Computed values

C2HN3 [Cmc21], at 600 K by r2SCAN => frequency below which phonons contribute 50% of κL 212 cm⁻¹, frequency below which phonons contribute 90% of κL 509 cm⁻¹
Sr6Y2Al4O15 [C2], at 300 K by r2SCAN => frequency below which phonons contribute 50% of κL 59 cm⁻¹
Mg4 N12 P6 Se1 [I-43m], at 300 K by r2SCAN => frequency below which phonons contribute 50% of κL 69 cm⁻¹, frequency below which phonons contribute 90% of κL 191 cm⁻¹
rubidium metavanadate [Pbcm], at 300 K by r2SCAN => frequency below which phonons contribute 50% of κL 199 cm⁻¹
C1 F2 N2 Sr2 [P-3m1], at 300 K by r2SCAN => frequency below which phonons contribute 50% of κL 63 cm⁻¹
Ca3Al2Si3O12 [Ia-3d], at 300 K by r2SCAN => frequency below which phonons contribute 50% of κL 75 cm⁻¹, frequency below which phonons contribute 90% of κL 221 cm⁻¹
In1 O8 Rb1 Se2 [R-3], at 300 K by r2SCAN => frequency below which phonons contribute 90% of κL 176 cm⁻¹
low cristobalite (silica), at 300 K by r2SCAN => frequency below which phonons contribute 50% of κL 90 cm⁻¹, frequency below which phonons contribute 90% of κL 382 cm⁻¹
quadruple perovskite PrCu3Fe4O12, at 300 K by r2SCAN+U => frequency below which phonons contribute 50% of κL 65 cm⁻¹, frequency below which phonons contribute 90% of κL 193 cm⁻¹
Ba4MnSb3O12 [Im-3m], at 600 K by r2SCAN+U => frequency below which phonons contribute 50% of κL 59 cm⁻¹, frequency below which phonons contribute 90% of κL 237 cm⁻¹
C1 Ca1 K2 O8 Si2 [P6322], at 300 K by r2SCAN => frequency below which phonons contribute 50% of κL 116 cm⁻¹
Sr5V3O12Br [P63/m], at 300 K by r2SCAN => frequency below which phonons contribute 50% of κL 44 cm⁻¹
O9 P2 Ti2 [P-1], at 300 K by r2SCAN => frequency below which phonons contribute 50% of κL 57 cm⁻¹, frequency below which phonons contribute 90% of κL 243 cm⁻¹
UO2Cl2 [Pnma], at 300 K by r2SCAN => frequency below which phonons contribute 50% of κL 40 cm⁻¹, frequency below which phonons contribute 90% of κL 221 cm⁻¹
O8 Pd1 S2 [C2/m], at 300 K by r2SCAN+rVV10 => frequency below which phonons contribute 50% of κL 80 cm⁻¹, frequency below which phonons contribute 90% of κL 299 cm⁻¹
CuRhF6 [R-3], at 600 K by r2SCAN => frequency below which phonons contribute 50% of κL 77 cm⁻¹, frequency below which phonons contribute 90% of κL 179 cm⁻¹
beta-lithium sulfate, at 300 K by r2SCAN => frequency below which phonons contribute 50% of κL 59 cm⁻¹
lithium guanidinate [P21/c], at 300 K by r2SCAN+rVV10 => frequency below which phonons contribute 50% of κL 81 cm⁻¹
double perovskite strontium magnesium tungstate [I4/m], at 300 K by r2SCAN => frequency below which phonons contribute 50% of κL 141 cm⁻¹, frequency below which phonons contribute 90% of κL 422 cm⁻¹
BaH2SiP4O14 [P-1], at 600 K by r2SCAN => frequency below which phonons contribute 50% of κL 101 cm⁻¹